Calculated properties

Ge3 Sn1 (space group P-4m2, tetragonal), under biaxial strain of +2% in the (100) plane, other dimensions fixed | optB88-vdW | DOS within ~0.2 eV of EF: 0.101 states/eV per atom | total energy per atom referenced to zero strain: 7.973 meV atom⁻¹ | mean in-plane normal stress in the tension-positive convention: 2.214 GPa
Cd4 Se1 Te3 (space group Pm, monoclinic) | bond-order (force field) | total energy minus that of the Cm configuration in which 42% of pairs are unlike: -1.387 meV atom⁻¹